First-principles data

When a neutral vacancy on the O sublattice in POF in P21, monoclinic (36-atom simulation cell) is calculated with DD-r2SCANH, the calculated width of the largest electronic gap close to E_F is 6.247 eV and the calculated ε(lowest unoccupied) − ε(highest occupied) is 6.247 eV.

We ran r2SCAN+D3(BJ)-ATM on Zn substituting for Al (next to 12 Ti) in Ti8Al3 in C2/m, monoclinic (1/9 substitution) and found that its DOS within ~0.4 eV of E_F is 0.967 states/eV per atom.